Simulation summary

compound & symmetry & theory & result \\
\hline
tetragonal CaGeO$_{2}$S & P4mm, tetragonal & DFT-HSE06 & calculated smallest direct gap 1.233 eV \\
monoclinic ordered Sc$_{0.5}$In$_{0.25}$Ga$_{0.25}$N & Pm, monoclinic & SOGGA & formation energy -0.98 eV/atom \\